Q: What does r2SCAN with semicore states give for an O atom (bonded to 2 In, 1 Ga and 1 Zn at 2.00 to 2.29 Å) in InGaZnO4 (amorphous) (defect-free, melt-quenched sample 2) (remark: such values missed their lab check; a learned potential made the glass)?
A: The ¹⁷O quadrupolar coupling constant C_Q is 2.29 MHz.

Q: What does r2SCAN on r2SCAN+rVV10 geometries give for a surface Ir atom (bonded to 9 Ir, and to Zr of the adsorbate; level with the adsorbate-free surface's top heavy atom) beside intact adsorbed ZrCl4 on adsorbate-free Ir(111) (surface coverage 0.98 nm⁻²)?
A: The Bader effective charge of iridium in the ground state is -0.43 e and the final-state Bader charge of Ir, including the core-hole charge is -0.55 e.

Q: What does r2SCAN+rVV10 give for the reaction Ta(NMe2)5 → Ta(NMe2)4* + NMe2* (Ta(NMe2)5 = pentakis(dimethylamido)tantalum) on clean ruthenium (0001) surface (A = 1.01 nm² per cell) (remark: crowded by its periodic images)?
A: The Ta–N separation at the saddle point for the bond that breaks is 2.84 angstrom and the lower limit on the imaginary-mode wavenumber at the TS is 27 cm-1.

Task: estimate the LDA result for TiO2 (anatase, 8 f.u.) with Y on 2 of the Ti sites and Cl on 2 of the O sites (stress-free P-1 cell, most stable atomic arrangement found, axes from the ideal anatase lattice (a ≤ b), evaluated for a single domain at 0 K with strain clamped) (remark: the same calculation in r2SCAN+rVV10 missed its lab check; functionals give different forms of the anatase cell).
Answer: mean static relative permittivity 29.2, static k-value in the a direction 28.1, total (electronic + ionic) dielectric constant along b 41.3 and static dielectric constant along c 18.2

Q: What does PBEsol give for ZrO2 in the polar orthorhombic Pca2_1 structure with La replacing 12.5% and Ge replacing 6.25% of the cations, charge-balanced by vacancies on 3.12% of the O sites (stress-free, one Zr26La4Ge2O62 SQS, most favourable unconstrained ferroelectric reversal path identified in a cell of 32 f.u.) (remark: not checked against measurements; the polar phase is strongly distorted; a more distorted form of the stress-free polar phase is lower)?
A: The polarization reversal barrier is 84.2 meV per formula unit.

Q: What does r2SCAN+rVV10 give for tricarbonyl(1,3-cyclohexadiene)ruthenium adsorbed on hydroxylated monoclinic ZrO2(-111), with 4.5 bridging OH per nm² (coverage 0.75 per nm², intact)?
A: The distortion energy of the surface on adsorption is 0.08 eV, the adsorbate distortion energy is 0.03 eV, the interaction energy between the deformed adsorbate and the deformed surface is -0.98 eV and the E_ads,nl (nonlocal dispersion part of the adsorption energy) is -0.54 eV.

Task: estimate the scalar-relativistic r2SCAN result for an isolated neutral Ge–Tl atom pair (lowest-energy electronic state found).
Answer: highest occupied molecular orbital energy at a separation of 0.8 Å -2.56 eV, highest occupied molecular orbital energy at a separation of 0.9 Å -5.84 eV, highest occupied molecular orbital energy at a separation of 1 Å -6.24 eV, highest occupied molecular orbital energy at a separation of 1.1 Å -5.93 eV, highest occupied molecular orbital energy at a separation of 1.2 Å -5.65 eV and highest occupied molecular orbital energy at a separation of 1.3 Å -5.44 eV

Q: What does RPBE//r2SCAN+rVV10 give for the reaction O-H* + Hf(NMe2)4 → O-Hf(NMe2)3* + HNMe2 (first ligand exchange) on 4H-SiC(0001), with one OH on each top Si atom (A = 0.98 nm² per surface cell) (remark: r2SCAN+rVV10 missed its lab check on barriers; a barrierless path may exist; a lower path may exist; on the hexagonally stacked one of this polytype's two terraces)?
A: The surface reaction barrier from the adsorbed reactant, E_act is 0.47 eV and the ETS relative to separated reactants is 1.88 eV.